Crystal; Symmetry; Case; Theory; Remark; Total magnetic moment per cell [μ_B]; Maximum atom-resolved spin moment [μ_B]
Pd3P2S8; P-3m1, #164; neutral P-site vacancy, calculated in a cell of 26 atoms; PBE; doubtful: the moment doesn't fit the electron count, so bands are partly filled on this k-mesh; 0.863; 0.202
GaSe; -; neutral Se-on-Ga antisite in a sheet, 36-atom cell; PBEsol; -; 1; 0.178
Zn2SSe; P3m1; P substituting for Se (site 3 of 3), 16.7% P; PBEsol; doubtful; 0.120; 0.021
Cd10SSe9; P1; As substituting for Se (site 8 of 9), 1 in 18; PBEsol; doubtful: the moment doesn't fit the electron count, so bands are partly filled on this k-mesh; 0.555; 0.129
TiSiC2; P6_3mc, #186; Sc-for-Ti substitution, 1/8 substitution; PBEsol; doubtful; 0.113; 0.020
AlYO3; Imma, #74; neutral interstitial Li atom, calculated in a cell of 40 atoms; PBEsol; -; 0.934; 0.226
inverse spinel Ga2MgO4; Imma, #74; neutral Ga-site vacancy (4-fold site), calculated in a cell of 28 atoms; PBE+D3(BJ); -; 2.999; 0.381
VTaO5; Pnma, #62; Ti-for-vanadium substitution, 1/4 substitution; WC; doubtful; 0.186; 0.051
Zn2Mg3O5; C2/m, #12; neutral Zn-site vacancy, calculated in a cell of 30 atoms; mBJ; -; 2; 0.493
AlGaO3; R32, #155; Pb-for-Ga substitution, 1/8 substitution; vdW-DF-C09; -; 0.926; 0.247
Zn3HgS4; P-4m2, #115; neutral Hg-site vacancy, (001) biaxial strain ε = +1.2% (indexed on the ordered crystal's axes), 32 atoms per cell; PBEsol+D3(BJ); doubtful; 0.396; 0.042
RhLiO2; I4_1/amd, #141; Cd-for-Li substitution, 1/8 substitution; PBE; doubtful; 0.098; 0.031
WHfO5; Pmma, #51; neutral native O interstitial, calculated in a cell of 28 atoms; PBE; doubtful; 0.167; 0.072
NbAlBa2O6; P4/mmm, #123; neutral O-site vacancy (next to 2 Nb), calculated in a cell of 30 atoms; AM05; doubtful: the moment doesn't fit the electron count, so bands are partly filled on this k-mesh; 1.247; 0.346
AgAlTe2; I-42d; Hg substituting for Ag, 12.5% Hg; vdW-DF; doubtful; 0.437; 0.121
CrAgS2; R3m, #160; neutral S antisite on the Ag site, -2% biaxial strain in the (0001) plane, 28-atom supercell; PBEsol; -; 20; 2.494